1. Cu4MnTe4 (No. 121), Fe_Mn center, 1 in 4: PBEsol+DMFT largest lasting moment of a d shell in the paramagnet 3.860 μB, largest instantaneous moment of a d shell 3.964 μB
2. YCoC (No. 131), N_C center, 1 in 8: PBEsol+DMFT largest lasting moment of a d shell in the paramagnet 0.838 μB, largest instantaneous moment of a d shell 1.614 μB
3. MnAl6 (No. 63), Re_Mn center, 1 in 4: PBEsol+DMFT largest lasting moment of a d shell in the paramagnet 0.241 μB, largest instantaneous moment of a d shell 1.892 μB
4. AgRhF4 (P21/c), Co substituting for Rh, 1 in 4: PBEsol+DMFT largest lasting moment of a d shell in the paramagnet 2.877 μB, largest instantaneous moment of a d shell 2.899 μB
5. FePt4Ni3 (No. 139), (100) surface plane, 3.8 Å film: PBEsol+DMFT largest lasting moment of a d shell in the paramagnet 2.995 μB, largest instantaneous moment of a d shell 3.112 μB
6. Cr2Ag2SbS6 (No. 12): PBEsol+DMFT largest lasting moment of a d shell in the paramagnet 2.923 μB, largest instantaneous moment of a d shell 3.176 μB
7. CV2 (No. 164): PBEsol+DMFT largest lasting moment of a d shell in the paramagnet 0.107 μB, largest instantaneous moment of a d shell 1.771 μB, mass enhancement of the quasiparticles 1.206
8. VPt7 (I4/mmm), (100) surface, 5.8 Å film: PBEsol+DMFT largest lasting moment of a d shell in the paramagnet 1.206 μB, largest instantaneous moment of a d shell 2.224 μB, mass enhancement of the quasiparticles 1.269